Computed values

formula, space group, case, method, remark, "avg. phonon-defect scattering rate (ΔIFC only, f = 2 THz) [ns⁻¹]", "avg. phonon-defect scattering rate (ΔIFC only, f = 3 THz) [ns⁻¹]", "avg. phonon-defect scattering rate (ΔIFC only, f = 4 THz) [ns⁻¹]", "avg. phonon-defect scattering rate (ΔIFC only, f = 6 THz) [ns⁻¹]", "avg. phonon-defect scattering rate (ΔIFC only, f = 8 THz) [ns⁻¹]", "avg. phonon-defect scattering rate (ΔIFC only, f = 12 THz) [ns⁻¹]"
4H-SiC, P63mc, "Mn on Si's site, 4H polytype, quasi-cubic (k) Si site, charge -2, 5 unpaired electrons, no free-carrier scattering, 1e20 defects/cm³", HSE06 (partly with r2SCAN force constants) + T-matrix and Boltzmann transport, the same calculation in r2SCAN missed its lab check on dopants that give free carriers; the defect's scattering is probably a little low; leaves out scattering by the defect's spin or reorientation, 0.11, 0.59, 2.1, 30, 140, 82